{"compound": "Sn_i in amorphous Ni55W45", "system": "relaxed from the largest voids, mean over sites", "method": "DFT (r2SCAN)", "remark": "a learned potential made the glass", "QTAIM charge of Sn at the saddle point of the hop with the smallest migration barrier [e]": 0.21, "atomic volume of Sn from Bader analysis, saddle point of the easiest hop [Å3]": 16.9, "local magnetic moment of Sn at the transition state of the lowest-barrier jump [μ_B]": 0, "nearest-neighbour distance of Sn at the saddle point of the lowest-barrier hop [Å]": 2.44}